Simulation summary

| Formula | Space group | Case | Theory | Vacuum work function [eV] | expt. |
|---|---|---|---|---|---|
| LaCoGe | P4/nmm | (001) surface | r2SCAN | 2.00 | - |
| Nb3Bi | Pm-3n | (100) surface | r2SCAN | 3.76 | - |
| (130)-oriented DyNi4Si surface | Cmmm, #65 | treated as non-magnetic | r2SCAN | 4.28 | - |
| Ti<sub>4</sub>N<sub>5</sub> | No. 87 | (100) surface | r2SCAN | 4.30 | - |
| CaPtIn<sub>2</sub> | No. 63 | (112) surface | r2SCAN | 3.87 | - |
| NiIr<sub>3</sub> | No. 139 | (112) surface | r2SCAN+rVV10 | 5.44 | - |
| MnPdO4 | P21/c | (11-1) surface | r2SCAN | 7.35 | - |
| (010)-oriented LiCaNi2Ge2 surface | Pmn2_1, #31 | treated as non-magnetic | r2SCAN | 4.25 | - |
| Co<sub>19</sub>Si<sub>8</sub>B<sub>4</sub> | No. 5 | (100) surface | r2SCAN | 4.81 | - |
| Ti<sub>2</sub>CuSi<sub>2</sub> | No. 12 | (20-1) surface | r2SCAN | 4.52 | - |
| Zr3ZnN | Cmcm | (130) surface | r2SCAN+rVV10 | 3.80 | - |
| Ga | C2/c | (041) surface | r2SCAN | 4.27 | Ga (orthorhombic, Cmce): work function = 4.2 eV |
| chalcopyrite ZnGeSb<sub>2</sub> | - | (110) surface | PBEsol | 4.60 | - |
| Lu<sub>2</sub>BC<sub>2</sub> | No. 139 | (211) surface | r2SCAN | 2.80 | - |
| ZrNb<sub>5</sub>C<sub>4</sub> | No. 12 | (001) surface | r2SCAN | 3.24 | - |
| CaB2C6 | Cmmm | (001) surface | r2SCAN | 2.64 | - |